First-principles data

compound & space group & functional & incompressibility [GPa] \\
\hline
ZrLiAg & P4/nmm & MACE-MPA-0 (machine-learned potential) & 48 \\